First-principles data

| Crystal | Theory | Valence offset (film less substrate) [eV] | Conduction offset (film less substrate) [eV] |
|---|---|---|---|
| ZnFe₂O₄(110)/Ba₂BiSbO₆(112̄0) interface | r2SCAN+rVV10 with HSE06 band edges | -0.395 | -0.209 |